Simulation summary

compound	symmetry	theory	result
CrFeCo6	P-6m2	DFT-r2SCAN	magnetisation μ0M 1.19 T; spin polarization of the density of states at the Fermi level -60 %
K3LuF6	C2/m	DFT-r2SCAN	volume 18.4 A^3/atom
Y3Sc3CuTe2	P-62m	DFT-r2SCAN	n(Y 4d) per atom summed over filled states 2.4; occupied Y 4d band center relative to the Fermi level -1.81 eV; n(Sc 3d) per atom summed over filled states 1.8; occupied Sc 3d band center relative to the Fermi level -1.11 eV; n(Cu 3d) per atom summed over filled states 9.6; occupied Cu 3d band center relative to the Fermi level -3.45 eV
In3Ta3O6(BO3)2	P-62m	DFT-r2SCAN	NN B–O separation 1.37 Å; NN Ta–O separation 1.96 Å; NN In–O separation 2.74 Å
MoPdPt	Pmmm	DFT-r2SCAN	ε2 at 3 eV excluding the intraband (Drude) term 31; ε2 at 5 eV excluding the intraband (Drude) term 7.6
PdInGa	Pnma	DFT-r2SCAN	partial DOS of Pd 4d states at EF per eV and Pd atom 0.21; partial DOS of In 5s states at EF per eV and In atom 0.12; partial DOS of In 5p states at EF per eV and In atom 0.21; partial DOS of Ga 4s states at EF per eV and Ga atom 0.11; partial DOS of Ga 4p states at EF per eV and Ga atom 0.26
LaMgPdSi2	I-4m2	DFT-r2SCAN	ħω_p 3.90 eV; vF,rms 6.63 ×10⁵ m/s; ρ0λ product 22.0 ×10⁻¹⁶ Ω m²; min. plasma freq. 3.51 eV; highest plasma frequency ωp in any direction 4.09 eV; resistivity–mean free path product along the best axis 21.4 ×10⁻¹⁶ Ω m²
V5MnRu4	P4/mmm	DFT-r2SCAN	wavelength of the dip in reflectivity 520 nm; reflectivity at the dip wavelength 57 %